the CH₃NC + O → CH₂NC + OH reaction with all species adsorbed on Mo(110) was studied in r2SCAN+rVV10//rev-vdW-DF2 (remark: the same calculation in rev-vdW-DF2 missed its lab check), where its activation barrier from the separately adsorbed reactants equals 1.86 eV.
Within r2SCAN, Hf on Ru's site at the antiphase boundary on (112) in RuAl (Pm-3m) (with a shift of 1/2[11-1], after sliding sideways from the ideal structure) is found to have a Bader charge of Hf (on the site nearest the fault plane) of 1.34 e, a distance from Hf to its nearest atom (on the site nearest the fault plane) of 2.558 Å, a Bader charge of Hf (far from the fault) of 1.29 e, a distance from Hf to its nearest atom (far from the fault) of 2.753 Å and a relaxation volume (far from the fault) of 9.8 Å³.
Within B3LYP-D4/C-PCM, aqueous-phase Si–O bond scission in the SiO₂ cluster model Si(OH)₂F-OSiH₃ by HF in the presence of H₃PO₄ (3 further explicit waters, etchant at 1 mol/L, its parts already together, associative path) (remark: this method missed its lab check) is found to have a Gibbs energy rise at 25 °C (between the two points that set ωB97M-V's barrier) of 44.3 kJ/mol.
Zn substituting for Ta in Aurivillius-phase Ta₂Bi₂SrO₉ (Cmc2₁, orthorhombic) (with the pure elements as reservoirs) was studied in HSE06 (remark: a hybrid suits this metal reservoir poorly; not checked against measurements), where its formation energy with Fermi level in mid gap equals 8.25 eV, its most stable charge with Fermi level in mid gap equals -3 e and its formation energy with Fermi level at valence band top (charge -3) equals 13.93 eV.